Computed values

Formula, System, Functional, Remark, Result
wurtzite AlN with Sc on 25% of the cation sites, "(0001) film at +2% biaxial strain, one quasi-random Al36Sc12N48 cell, uniform polarization reversal through the layered hexagonal structure", r²SCAN+rVV10, not checked against measurements, "switching barrier 155.3 meV per formula unit; energy of the reversed state relative to the start, with the dopants left in place 3.6 meV per formula unit"
"Al-doped polar orthorhombic (Pca2_1) Hf0.5Zr0.5O2 with Al on 6.25% of cation sites, compensating vacancies on 1.56% and uncompensated vacancies on 3.12% of the O sites", "zero external stress, single Hf15Zr15Al2O61 SQS cell, concerted ferroelectric switching by O migration across the cation layers via Pbcm", DFT-r2SCAN, not checked against measurements, "switching barrier 154.6 meV per formula unit; energy of the reversed state relative to the start, with the dopants left in place 34.5 meV per formula unit; spontaneous polarization (half the charge switched along c) 72.7 μC/cm²"
ferroelectric orthorhombic (Pca2_1) HfO2 with 4.69% uncompensated oxygen vacancies (per O site), "tetragonal-phase-mediated homogeneous ferroelectric switching, Hf32O61 supercell, zero external stress", DFT-PBEsol, not checked against measurements, "switching barrier 74.8 meV per formula unit; energy of the reversed state relative to the start, with the dopants left in place 0.0 meV per formula unit; spontaneous polarization (half the charge switched along c) 56.5 μC/cm²"
wurtzite-type GaN with zinc substituted on 12.5% and zirconium on 12.5% of the cation sites, "zero external stress, single Ga36Zn6Zr6N48 SQS cell, lowest-lying free (unconstrained) switching path found, 48-f.u. cell", DFT-PBEsol, not checked against measurements, switching barrier 86.4 meV per formula unit
polar orthorhombic (Pca21) ZrO2 with Al on 12.5% of the cation sites and Nb on 12.5% of the cation sites, "stress-free, one quasi-random Zr24Al4Nb4O64 cell, lowest unconstrained path found for polarization reversal in 32 formula units", r²SCAN+rVV10, not checked against measurements, switching barrier 6.1 meV per formula unit
ferroelectric orthorhombic (Pca2_1) Hf0.75Zr0.25O2 with 1.56% uncompensated oxygen vacancies (per O site), "cell relaxed to zero stress, single Hf24Zr8O63 SQS, all units switched together via the tetragonal structure", DFT (LDA), not checked against measurements, "switching barrier 66.2 meV per formula unit; energy of the reversed state relative to the start, with the dopants left in place 0.8 meV per formula unit; spontaneous polarization (half the charge switched along c) 57.6 μC/cm²"
HfO2 (polar orthorhombic Pca2₁) doped with Al on 6.25% of the cation sublattice and charge-balanced by vacancies on 1.56% of O sites, "(001) film, equibiaxial strain -3%, one SQS realization (Hf30Al2O63), lowest unconstrained path found for polarization switching in 32 f.u.", HSE06 on r²SCAN+rVV10 geometries, not checked against measurements; the path passes a structure below both polar states, switching barrier 36.7 meV per formula unit
w-Al0.75Sc0.25N:La with La at 8.33% of cation sites, "zero external stress, single Al32Sc12La4N48 SQS cell, lowest-lying free (unconstrained) switching path found, 48-f.u. cell", DFT (LDA), not checked against measurements, switching barrier 59.3 meV per formula unit
polar orthorhombic (Pca21) HfO2 with Ba on 9.38% of the cation sites and compensating vacancies on 4.69% of the O sites, "stress-free, one quasi-random Hf29Ba3O61 cell, uniform polarization reversal through the tetragonal structure", DFT-r2SCAN, "not checked against measurements; a more distorted form of the stress-free polar phase is lower; the tetragonal structure is no minimum here, so the path may pass by others", "switching barrier 64.6 meV per formula unit; energy of the reversed state relative to the start, with the dopants left in place 52.9 meV per formula unit; spontaneous polarization (half the charge switched along c) 38.1 μC/cm²"
polar orthorhombic HfO2 (space group Pca2_1) with 12.5% of the cations replaced by Sc and 6.25% of the anions replaced by F, "zero stress, single Hf28Sc4O60F4 SQS cell, homogeneous polarization switching with polar and spacer layers interchanged", DFT (LDA), not checked against measurements; another path to the same state is lower, switching barrier 150.7 meV per formula unit
"HfO2:Ce (Pca2₁, Ce on 25% of cation sites)", "zero external stress, single Hf24Ce8O64 SQS cell, lowest-lying free (unconstrained) switching path found, 32-f.u. cell", DFT-r2SCAN, not checked against measurements, switching barrier 20.7 meV per formula unit
ZrO2 (polar orthorhombic Pca2₁) doped with Ba on 3.12% of the cation sublattice and charge-balanced by vacancies on 1.56% of O sites, "(001) film, -3% biaxial strain, Zr31BaO63 SQS cell, homogeneous polarization switching with polar and spacer layers interchanged", r²SCAN+rVV10, not checked against measurements, "switching barrier 72.9 meV per formula unit; energy of the reversed state relative to the start, with the dopants left in place 43.5 meV per formula unit; spontaneous polarization (half the charge switched along c) 59.0 μC/cm²"